Calculated properties

Q: What does DFT-r2SCAN give for an O atom (neighbours Ga at 1.85 Å (which has 4 O), In at 2.24 Å (5 O), In at 2.34 Å (5 O), In at 2.54 Å (6 O); 2.3 Å from the defect) at an O vacancy holding one H (charge +1; as H on metal; the missing O was bonded to 2 In and 2 Ga; nearest metals Ga at 1.8 Å, In at 2.2 Å, Ga at 2.3 Å, In at 2.4 Å and Ga at 3.4 Å) in a-InGaO (In:Ga = 2:1) (remark: such values missed their lab check; a learned potential made the glass; the structure isn't a minimum in HSE06)?
A: The ¹⁷O C_Q is -3.24 MHz and the quadrupole asymmetry parameter η is 0.75.

Task: estimate the r2SCAN on r2SCAN+rVV10 geometries result for a Pca2_1 ZrO2 (100) slab in vacuum (6 cation layers) (polarization along c, 1×2 supercell of 51 Å², unpassivated, 1 Nb on Zr sites and 1 N on O sites, dopants at the surface cation layer) (remark: the same calculation in r2SCAN+rVV10 missed its lab check; the doped film is only metastable with the dopants in the middle).
Answer: segregation energy relative to the film centre, negative if favourable -0.686 eV per Nb

Q: What does RPBE on r2SCAN+rVV10 geometries give for an MFM capacitor at V = 0 (film: Pca21 HfO2 (001), both electrodes: TiN (111) with Ti termination) (8 cation planes thick, rock-salt TiN strained to fit the film, abrupt single-domain model, polarization counted from cubic fluorite, with 1 O removed for each outermost cation at its top interface, polarized toward the top interface) (remark: not checked against measurements; electrons in the film probably pin an interface's barrier)?
A: The electron barrier shift ΔΦe at the upper interface (nonstoichiometric minus stoichiometric) is -0.87 eV.

Q: What does DFT-r2SCAN give for the Σ = 3 (111) symmetric tilt boundary about [1-10] in bcc tungsten decorated with interstitial phosphorus (uniaxial tensile strain along the GB normal at 0 K with fixed transverse dimensions, one phosphorus atom per 0.17 nm² of GB, bicrystal of 30 sites, 4.5 Å wide at its narrowest, 14 Å between GBs) (remark: not checked against measurements)?
A: The last normal stress before it first gives way is 22.6 GPa.